Cd2SSe (I41/amd), neutral Cd interstitial, 32-atom cell, from the pure elements
functional: DFT (r2SCAN)
formation energy: 2.0 eV

Ga₃InAs₂Sb₂ (No. 42)
functional: DFT (r2SCAN)
remark: doubtful: so small a gap may close between the k-points
calculated energy gap: 0.0 eV

Al₂ScYN₄ (No. 160), (112̄0) face, t_film = 4.7 Å
functional: vdW-DF3-opt1
remark: doubtful: it includes the strain energy of another functional's geometry
specific surface energy: 2.6 J/m²

barium hexafluoroplumbate(IV) (No. 148)
functional: DFT-PBEsol
lowest optical phonon frequency at Γ (imaginary shown as negative): 84.11 1/cm

Ni3V2O8 (Cmce), Al substituting for V, 1 in 4
functional: hybrid DFT (HSE06)
remark: doubtful: it includes the strain energy of another functional's geometry
substitution energy E_sub: 3.6 eV

Ga3AlPAs3 (Pmm2), Zn substituting for Al, 1 in 4
functional: DFT (r2SCAN)
calculated widest band gap in the vicinity of the Fermi level: 1.466 eV
calculated energy gap between occupied and unoccupied states: 0.000 eV

TiVLiSe₄ (No. 8), (010) face, t_film = 6.9 Å
functional: hybrid DFT (HSE06)
largest on-site spin moment: 1.958 Bohr magnetons

Al₆Ni₃Co₂Ru (No. 10), (100) face, t_film = 18.1 Å
functional: DFT-PBEsol
total magnetic moment per atom: 0.0 Bohr magnetons per atom